{"formula": "trigonal GeSb4Te7", "xc": "vdW-DF", "calculated widest band gap in the vicinity of the Fermi level [eV]": 0.306, "calculated energy gap between occupied and unoccupied states [eV]": 0.306, "measured": "GeSb4Te7 (amorphous): optical gap 0.5 eV (film, optical transmission)"}
{"formula": "beta-MnSe", "xc": "SevenNet-l3i5 (machine-learned potential)", "bulk modulus B [GPa]": 56}
{"formula": "tetragonal VSn2", "sg": "I4/mcm", "case": "(101) surface plane, film thickness 8.3 Å", "xc": "SevenNet-0 (machine-learned potential)", "γ_surf [J m-2]": 0.71}
{"formula": "rhombohedral NiBi2PtO6", "sg": "R3", "case": "neutral O vacancy (VO) (2-fold site), 30-atom simulation cell, with respect to the elemental phases", "xc": "r²SCAN+rVV10", "remark": "doubtful: it includes the strain energy of another functional's geometry", "formation enthalpy [eV]": 2.78}
{"formula": "tetragonal ordered Mg0.5Hg0.5SiP2", "sg": "I-4", "case": "Ag at the Hg position (AgHg), 1/5 substitution", "xc": "PET-MAD-S 1.6 (machine-learned potential)", "substitution energy E_sub [eV]": 0.09}
{"formula": "triclinic Co2NiPd2Pt5Cu6", "sg": "P1", "xc": "PET-OMat-S (machine-learned potential)", "average volume per atom [Å^3/atom]": 13.4}
{"formula": "MgBe2N2", "sg": "P-3m1", "case": "(10-11) surface, 9.1 Å film", "xc": "MACE-MPA-0 (machine-learned potential)", "γ_surf [J m-2]": 1.42}
{"formula": "tetragonal Y4Ag", "sg": "I4/mmm", "case": "(101) surface plane, film thickness 10.4 Å", "xc": "r2SCAN", "γ_surf [J m-2]": 1.18}